{"formula": "BiAs3Sb4Se6Te6", "sg": "Pm", "xc": "DFT-HSE06", "remark": "doubtful: it includes the strain energy of another functional's geometry", "Bi2Sb2Se3Te3–As2Sb2Se3Te3 mixing energy (Cm endmembers as reference) [meV/atom]": 15.52}